| Crystal | Space group | System | Theory | Remark | Result |
|---|---|---|---|---|---|
| PdTeO3 | P21/m | - | optB88-vdW | - | cell volume per atom 15.4 Å³/atom |
| Ti2HgO | R-3m | - | r2SCAN | - | cell volume per atom 14.2 Å³/atom |
| LiTaN$_2$ (lithium tantalum nitride) | R-3m | - | r2SCAN | - | formation energy -1.23 eV/atom |
| NiGa4 | I4/mmm | (001) surface, no spin | r2SCAN | - | workfunction 3.76 eV |
| Lu3TaO7 | P1 | - | HSE06 | - | computed direct band gap 5.11 eV |
| La2Y2O5Se | P-3m1 | - | the study of doping limits (r²SCAN, against HSE06's band edges) | - | E$_F$ − E$_V$ at the p-type doping limit -0.12 eV; depth of the n-type pinning level below the bottom of the conduction band -0.27 eV |
| cubic perovskite BaSnO$_3$ | - | - | G0W0@r²SCAN | - | offset of the lowest direct bandgap above the fundamental bandgap in one-shot GW before excitonic corrections 0.46 eV |
| Na$_2$Ca(O$_2$)$_2$ | I-42d | - | r2SCAN | - | B$_0$ 59 GPa |
| Lu$_2$O$_2$Se | P-3m1 | N incorporated on the O sublattice | r²SCAN+rVV10, against HSE06's band edges | - | depth of the impurity acceptor level above the top of the valence band 0.31 eV; ionisation energy of the defect's deepest level with respect to the closer band edge 0.31 eV |
| Ti$_{19}$S$_{20}$ (titanium sulfide) | Cm | - | r2SCAN | - | cell volume per atom 15.2 Å³/atom |
| NaHoSnGeTe4 | P2/m | - | HSE06 | 4f levels left out | computed direct band gap 1.05 eV; computed energy gap including spin-orbit interaction 0.97 eV |
| CaAlCrO$_4$ (calcium aluminum chromium oxide) | P-1 | - | r2SCAN | - | formation energy -3.00 eV/atom |